[PBEsol ΔSCF on r²SCAN geometries] α-Al₂O₃ in R3̄c, no. 167, (V_Al–Ca_Al) defect complex, charge -2, atom: Al with 6 O at 1.82 to 2.35 Å, 3.7 Å from the defect (remark: such values missed their lab check, which had only other elements): core-level Al 2p binding-energy shift (relative to the perfect crystal) = 0.06 eV